Simulation summary

[HSE] amorphous SiO2, Co on Si's site, mean over sites (remark: this method failed its lab check; a learned potential made the glass; HSE06 spreads holes too much in silica): transition level above valence band (+1/0) = 0.22 eV, transition level below conduction band (+1/0) = 7.27 eV, transition level above valence band (0/-1) = 2.68 eV, transition level below conduction band (0/-1) = 4.81 eV, transition level above valence band (-1/-2) = 5.66 eV, transition level below conduction band (-1/-2) = 1.83 eV
[r²SCAN] Si₄N₂O₅ glass, copper in an interstitial position (Cuᵢ), mean over sites (remark: the same calculation in HSE06 failed its lab check in oxides; a learned potential made the glass): transition level above valence band (+2/+1) = -0.70 eV, transition level above valence band (+1/0) = 2.81 eV, transition level above valence band (0/-1) = 2.18 eV, transition level above valence band (+1/-1) = 2.49 eV